First-principles data

When the (101̄1) Ta₆V₇ surface in #166 (12.8 Å film) is calculated with r²SCAN, the electron work function is 4.0 eV.